Computed values

r²SCAN run on wadeite-type HfK2Si3O9 finished: mean net atomic charge of K from Bader analysis = 0.89 e, mean net atomic charge of Hf from Bader analysis = 2.82 e, mean net atomic charge of Si from Bader analysis = 3.33 e, mean net atomic charge of O from Bader analysis = -1.62 e
r²SCAN run on MnMo3B4 (#25) finished: mean net atomic charge of Mo from Bader analysis = 0.75 e, mean net atomic charge of Mn from Bader analysis = 0.75 e, mean net atomic charge of B from Bader analysis = -0.75 e
r²SCAN run on TaPt3 (Pmmn) finished: mean net atomic charge of Ta from Bader analysis = 1.85 e, mean net atomic charge of Pt from Bader analysis = -0.62 e
r²SCAN run on ordered LaPd2Ge1.5Si0.5 (#115) finished: mean net atomic charge of La from Bader analysis = 1.60 e, mean net atomic charge of Pd from Bader analysis = -0.79 e, mean net atomic charge of Ge from Bader analysis = -0.08 e, mean net atomic charge of Si from Bader analysis = 0.17 e
r2SCAN+rVV10 run on MgSr2Se3 (#62) finished: mean net atomic charge of Sr from Bader analysis = 1.52 e, mean net atomic charge of Mg from Bader analysis = 1.64 e, mean net atomic charge of Se from Bader analysis = -1.56 e
r2SCAN+rVV10 run on HSeF (#1) finished: mean net atomic charge of H from Bader analysis = 0.75 e, mean net atomic charge of Se from Bader analysis = 0.02 e, mean net atomic charge of F from Bader analysis = -0.77 e
r²SCAN run on Sn4Pt3NiSr2 (#115) finished: mean net atomic charge of Sr from Bader analysis = 1.44 e, mean net atomic charge of Ni from Bader analysis = -0.36 e, mean net atomic charge of Pt from Bader analysis = -1.37 e, mean net atomic charge of Sn from Bader analysis = 0.40 e
r²SCAN run on Ga16Rh7Ti6 (#225) finished: mean net atomic charge of Ti from Bader analysis = 1.27 e, mean net atomic charge of Rh from Bader analysis = -1.20 e, mean net atomic charge of Ga from Bader analysis = 0.05 e